First-principles data

Q: What does DFT (LDA) give for HfS₂ [#164] (fixed PtS₂ cell)?
A: The density of states within about 0.2 eV of the Fermi level is 0.096 states/eV per atom.